Computed values

Q: What does HSE06 give for Au$_{2}$AlGaGe$_{2}$Se$_{8}$ (No. 5)?
A: The atomic volume is 25.1 Å³ per atom.

Q: What does PBEsol give for the point defect Pb$_\text{Sb}$ in titanium copper antimonide Ti$_{5}$CuSb$_{3}$ (No. 193) (1 in 12)?
A: The ΔE$_{sub}$ is 1.21 eV.

Q: What does r2SCAN give for the point defect Hf$_\text{Nb}$ in cation-ordered rock-salt lithium orthoniobate (1 in 4) (remark: doubtful)?
A: The ΔE$_{sub}$ is 1.30 eV.

Q: What does r2SCAN+SOC give for the (101) facet of vanadium gallium carbide V$_{6}$Ga$_{2}$C (No. 139) (13.2 Å film)?
A: The electronic DOS in a window of about ±0.2 eV centered on the Fermi energy is 0.747 states/eV per atom.

Q: What does WC give for a neutral Te vacancy in ZnAl2Se3Te (P1) (35-atom cell, from the pure elements) (remark: doubtful: it includes the strain energy of another functional's geometry)?
A: The formation enthalpy is 2.73 eV.

Task: estimate the BEEF-vdW result for Ti$_{9}$Sc$_{2}$Al$_{25}$ intermetallic (No. 71) (middle pair) (remark: doubtful: it includes the strain energy of another functional's geometry).
Answer: pair association energy (negative favors association) -0.312 eV

Task: estimate the PBEsol result for the point defect Ga$_\text{Al}$ in LaIrAl intermetallic (No. 189) (16.7% Ga).
Answer: electronic DOS in a window of about ±0.4 eV centered on the Fermi energy 0.685 states/eV per atom

Task: estimate the r2SCAN result for the point defect Pb$_\text{As}$ (9-fold site) in yttrium ruthenium arsenide YRu$_{6}$As$_{4}$ (No. 187) (1 in 12).
Answer: ΔE$_{sub}$ 3.31 eV